We ran EAM (force field) on Au7Cu (space group Fmmm) and found that its lowest optical phonon at the zone centre (negative if imaginary) is 50.92 cm⁻¹.
When Y2Zn2Tl (space group P4/mbm) is calculated with PBEsol (remark: doubtful), the density of states within about 0.2 eV of the Fermi level is 0.713 states/eV per atom.
We ran r2SCAN on CrMoP2 (space group #187) (P-6m2 ordering, 19% unlike pairs) and found that its density of states within about 0.4 eV of the Fermi level is 0.493 states/eV per atom and its energy relative to the P-6m2 order with 12% unlike pairs is -0.785 meV/atom.
When tetradymite-type Sb2SeTe2 (-2% (11-20) biaxial strain) is calculated with r²SCAN+D3(BJ), the strain normal to the (11-20) plane is 1.042 %.